amorphous ternary oxide containing gallium and zinc in a mole ratio of 2 to 1, O atom (bonded to 2 Ga and 1 Zn; 3.54 Å from the defect) at an O vacancy holding one H (charge +1; as H on metal; the missing O was bonded to 2 Ga and 1 Zn; nearest metals Ga at 1.7 Å, Zn at 3.0 Å, Ga at 3.0 Å, Ga at 3.2 Å and Ga at 3.5 Å); HSE06 on r2SCAN geometries (remark: such values missed their lab check; a learned potential made the glass; includes a lasting rearrangement of the glass); NQCC C_Q for ¹⁷O: 5.54 MHz
tetragonal Al2SbAs (space group P-4m2), Cr interstitial, ordered alloy; DD-RSH-CAM (remark: a lower state may be missing; a charge may not be stable; this method missed its lab check on levels); zero-phonon line for electron capture in charge state +2: 1.17 eV; relaxation energy E_rel (electron capture, initial charge +2): 0.15 eV; ⟨ħω⟩ (e⁻ capture, initial q = +2): 31 meV; lower bound on the Huang–Rhys factor S for electron capture in charge state +2: 4.6; classical activation energy for non-radiative electron capture by a centre of charge +2: 1.82 eV; emission peak energy for radiative electron capture in charge state +2: 1.03 eV
bare SnO2(110) in the rutile structure, ordered monolayer of the carboxylic acid C12H24O3 (R-COOH → RCOO* + H*, R = 11-hydroxyundecyl, H* on a surface anion); r2SCAN+rVV10 on rev-vdW-DF2 geometries (remark: not checked against measurements; sensitive to the slab's thickness; a small difference, which magnifies errors; at one density or more, not every molecule is bonded to the surface; at one density or more, protons moved, so the layer isn't quite the equation's product); incremental reaction energy per added molecule (3.11 → 4.66 nm⁻², negative if exothermic): -2.0 eV
N on O's site near the interface of amorphous Al2O3 on amorphous InGa3Zn2O8, 2.5 Å into the amorphous InGa3Zn2O8 from interface 1, at a site bonded to 2 Ga + 2 Zn; HISS (remark: one site in one model; shallow levels aren't counted; includes a wider rearrangement of the stack; a more oxidized form may be more stable); stable defect charge at E_F − E_V = 0, with E_V that of a-InGa3Zn2O8: 5 e; stable defect charge for the Fermi level at the bottom of the conduction band of amorphous InGa3Zn2O8: -1 e
cubic diamond (C), substitutional Co, charge 0, spin 1/2, about C2v symmetry, nucleus: C with 4 C at 1.54 to 1.55 Å, 2.99 Å from the atom with the most spin, mean of 4 alike; r2SCAN on HSE06 geometries; ∫(ρ↑ − ρ↓) dV over the atom's Voronoi cell: 0.005 electrons
reaction Ni(CH2CHCH2)2* → Ni(CH2CHCH2)(CH2CCH2)* + H* on Ni-terminated δ-Ni2Si(100) (axes b < a < c) precovered with 2.9 N(CH3)2 per nm², A = 1.05 nm²; harmonic transition-state theory on RPBE//rev-vdW-DF2 (remark: the layer rearranges into a higher form than its reference, and a lower one may exist; an adsorbed state may be short-lived; may be too fast, as any rise to the separated fragments isn't counted; the reactant is unbound in this method, so this means little); decadic logarithm of the forward rate coefficient in s⁻¹ at 200 °C: 4.4; decadic logarithm of the forward rate coefficient in s⁻¹ at 300 °C: 6.0; decadic logarithm of the forward rate coefficient in s⁻¹ at 400 °C: 7.1
tetragonal IrO2 (space group P4_2/mnm), Be dopant on an O site, rich limits from the elemental reference phases or the onset of spontaneous vacancy formation, neglecting secondary compound phases; optB86b-vdW on r2SCAN geometries (remark: not checked against measurements); dissolution energy of Be from bulk Be (Ir-rich): 0.53 eV; dissolution energy of Be from bulk Be (O-rich): 1.95 eV
the reaction AlI3* → AlI2* + I* on Al-terminated θ-CuAl2(001) precovered with 2.2 dmap per nm², 1.83 nm² cell, dmap: 1-dimethylamino-2-propoxide; harmonic transition-state theory on rev-vdW-DF2 (remark: this method missed its lab check on clean surfaces' barriers; the surface itself rearranges; any barrier to entering the layer is left out; may be too fast, as any rise to the separated fragments isn't counted); log10 of the reactive sticking probability at 300 °C, assuming no blocking by the layer: 0.0
dissociation of surface-bound cyclo[CH(SiH3)CHCHCHCH] into cyclo[CH(SiH2)CHCHCHCH]* and H* on Mo5Si3(110) terminated by Si; optB88-vdW//rev-vdW-DF2 (remark: not checked against measurements); energy of reaction with all species adsorbed separately: -0.90 eV
HfZrO4 (space group Pc), vacancy–Mg complex (V_O–Mg_Hf), O position, neighbour shell 2 Hf + 1 Zr averaging 2.11 Å, spin moment 0 μB at q = +2, 1 μB at q = +1; hybrid DFT (HSE06) (remark: one charge is never the lowest (negative U)); mass-weighted displacement ΔQ between charge states +2 and +1: 6.23 amu^½ Å; maximum displacement of any atom between the q = +2 and q = +1 geometries: 0.83 angstrom
nitrogen substituting for oxygen in amorphous gallium zinc oxide with Ga:Zn = 1:1, E_F = CBM, chemical-potential references ½N2, ½O2; DFT (r2SCAN) (remark: a learned potential made the glass; not checked against measurements, and a related check on crystals missed; a single hole may be bound too weakly); site-to-site standard deviation of the formation energy in charge state 0: 0.16 eV
rock salt AlN with B on 4.17% of the cation sites and Y on 4.17% of the cation sites, stress-free, one quasi-random Al44B2Y2N48 cell; r2SCAN+rVV10 (remark: not checked against measurements); cell parameter a: 4.092 angstrom
OH-terminated α-cristobalite SiO2(101), 4.9 single SiOH/nm², reaction O-SbCl2* + H2S → O-SbCl(SH)* + HCl (co-reactant's ligand exchange; following O-H* + SbCl3 → O-SbCl2* + HCl; the grafted Sb is bonded to one O of the surface), surface supercell of 1.63 nm²; transition-state theory on ωB97M-V//r2SCAN+rVV10 with a CCSD(T) cluster correction (remark: r2SCAN+rVV10 missed its lab check on barriers; a higher saddle may lie on the way); log10(rate/s⁻¹) per free site from the gas at 1 Torr, 100 °C: -5.6; log10(rate/s⁻¹) per free site from the gas at 1 Torr, 200 °C: -4.1; log10(rate/s⁻¹) per free site from the gas at 1 Torr, 300 °C: -3.1; log10(rate/s⁻¹) per free site from the gas at 1 Torr, 400 °C: -2.4; log10(k/s⁻¹) from the adsorbed state at 100 °C: -1.1; log10(k/s⁻¹) from the adsorbed state at 200 °C: 1.4
a-InGaZnO (In:Ga:Zn = 10:1:1), In atom (bonded to 6 O; to 5 O without the defect; 2.86 Å from the defect) at interstitial H (charge -1; as a hydroxyl; nearest metals Ga at 2.5 Å, In at 2.7 Å, In at 2.9 Å, In at 2.9 Å and In at 2.9 Å); DFT (r2SCAN) (remark: such values missed their lab check, which had only other elements; a learned potential made the glass; metals trap two of the electrons, and in HSE06 such forms are almost never as stable as charge +1); ¹¹⁵In quadrupole coupling C_Q (eQV_zz/h): -205 MHz; EFG asymmetry parameter η: 0.52
trigonal Ta2C (space group P-3m1), one F atom captured by the Ta monovacancy, F with 3 neighboring Ta, incl. vacancy formation, μ_F from HF with H2 released, μ_Ta from pure Ta; r2SCAN+rVV10 on rescaled r2SCAN geometries (remark: not checked against measurements); solution energy without ZPE correction: 4.45 eV; ZPE-corrected solution energy (ZPE from r2SCAN): 4.40 eV
initially bare W(110), then modified (added O: 4.7 per nm²), recoil ejection of WO2 from the surface, kick along the outward normal to the group WO2 as a whole with ligands that it shared with its neighbours, which has 10 W-W and 4 O-W bonds to the surface and whose W lies 1.15 Å below the highest atom, 0.85 nm² cell at 0 K, one trajectory after a recoil of 14.04 eV, the departing fragment being the kicked atoms with any ligands that hung on them, less any that have broken away; r2SCAN molecular dynamics; departing fragment's kinetic energy normal to the surface at 197.74 fs: 0.72 eV; departing fragment's kinetic energy normal to the surface at 239.72 fs: 0.19 eV; departing fragment's kinetic energy normal to the surface at 308.58 fs: 0.32 eV